Calculated properties

formula & functional & result \\
\hline
junction between GaP0.0625As0.9375 and Ge on Ge(110) & HSE06 with spin–orbit coupling & hole barrier from the first layer into the second -0.603 eV; calculated first layer's gap 1.35 eV; calculated second layer's gap 0.716 eV \\
junction between Sn0.09375Ge0.90625 and MgS on GaAs(110) & HSE06 with spin–orbit coupling & hole barrier from the first layer into the second 3.51 eV; calculated first layer's gap 0.366 eV; calculated second layer's gap 4.53 eV \\
junction between GaSb0.375P0.625 and Cd0.1875Zn0.8125Se on Ge(110) & HSE06 with spin–orbit coupling & hole barrier from the first layer into the second 1.10 eV; calculated second layer's gap 2.07 eV \\
junction between PbZrO3 and PbHfO3 on Ca0.5Pb0.5HfO3(001) & a dielectric-dependent hybrid with spin–orbit coupling & hole barrier from the first layer into the second 0.000539 eV; calculated first layer's gap 3.40 eV; calculated second layer's gap 3.47 eV \\